compound	space group	system	functional	remark	result
In₄N₃P	P3m1, #156	Ga_{In} defect (site 2 of 4), 1 out of 16	DFT-HSE06	-	density of states N(E) averaged over approximately EF ± 0.4 eV 0.063 states/eV per atom
(100) LaTiGe surface	P4/nmm, #129	film thickness 8.2 Å	DFT-HSE06	-	computed energy band gap 0.00 eV
PtCd₄	I4/m, #87	-	DFT-HSE06	-	density of states N(E) averaged over approximately EF ± 0.4 eV 0.219 states/eV per atom
GeSiN₂O	Pc, #7	-	DFT-HSE06	-	cell length a 5.088 Å; length of lattice vector b 8.141 Å; cell parameter along the c axis 5.669 Å
TiTa₂Nb₆	C2/m, #12	-	DFT-r2SCAN	-	separation of the closest pair of atoms 2.791 Å
Li₁₀N₃Br	P-6m2, #187	-	sX-LDA	-	computed largest eigenvalue gap in the neighborhood of the Fermi level 2.120 eV; computed HOMO-LUMO energy gap ΔEHL 2.120 eV
(100) CaAg₂Ge₂ surface	I4/mmm, #139	film thickness 4.3 Å	TM	doubtful	density of states N(E) averaged over approximately EF ± 0.2 eV 0.612 states/eV per atom
Cd₄SnS₄Se	R3m, #160	-	DFT-HSE06	doubtful	computed minimum direct band gap 1.607 eV